Calculated properties

Formula; System; Theory; Result
transition state for gas-phase ligand exchange between IrCl₃ and SiH(CH₃)₃ to give IrHCl₂ and SiCl(CH₃)₃; triplet path, step 2 of 2; ωB97X-D3(BJ); "r(Ir–Cl) of the scissile bond 2.36 Å; MBO of the Ir–Cl bond that breaks in the reaction 0.57; r(Si–H) of the scissile bond 2.74 Å; MBO of the Si–H bond that breaks in the reaction 0.04; d(Ir–H) for the bond formed by the reaction 1.54 Å; Mayer bond order of the Ir–H bond formed in the reaction 0.91"
the gas-phase ligand exchange IrCl(CO)3 + AlI3 → IrI(CO)3 + AlClI2; -; ωB97X-D3(BJ); "length of the reacting Ir–Cl bond in the first reactant 2.33 Å; MBO of the reacting Ir–Cl bond in reactant 1 0.75; Hirshfeld partial charge on the Ir atom of the first reactant 0.00 e; reacting Al-I bond distance in reactant 2 2.43 Å; Mayer bond order of the reacting Al-I bond in the second reactant 1.29; Hirshfeld charge at the Al center of the second reactant 0.35 e"